Q: What does PET-OMat-S (machine-learned potential) give for In<sub>5</sub>AlSb<sub>6</sub> (space group Cm)?
A: The lowest optical phonon at the zone centre (negative if imaginary) is 24.47 cm⁻¹.